## chalcopyrite CdSiAs2
DFT (PBEsol) results
calculated Eg: 0.59 eV
lab value: band gap = 1.55 eV (chalcopyrite)

## In2Al4As4BiP [P3m1], at 6 GPa
r2SCAN meta-GGA results
calculated Eg: 0.00 eV

## MnFe2Co [C2/m], -3.6% [100] uniaxial strain
LDA (VWN) results
calculated Eg: 0.00 eV

## RbLi4La [P6/mmm], -2% [0001] uniaxial strain
DFT (PBEsol) results
calculated Eg: 0.00 eV